DFT results

[hybrid DFT (HSE06)] Sn6SiO8 [F-43m]: calculated minimum vertical band gap = 2.612 eV, median energy of optical transitions = 6.076 eV
[DFT (r2SCAN)] Ca3PBr3 [Pm-3m], -1% uniaxial strain along [001]: calculated density = 3.242 g/cm³, ⟨dNN⟩ = 2.908 angstrom, shortest Ca–X distance (X in the first shell) = 2.903 angstrom, longest Ca bond length in the first coordination shell = 2.936 angstrom, average Poisson strain = 0.125 %
[MS2] LaPd2Ga [R-3m]: calculated band gap = 0.0 eV
[DFT (r2SCAN)] WZnAl2 [I4/mmm]: lattice constant a = 3.763 angstrom, lattice constant c = 8.238 angstrom, calculated density = 8.629 g/cm³, ⟨dNN⟩ = 2.661 angstrom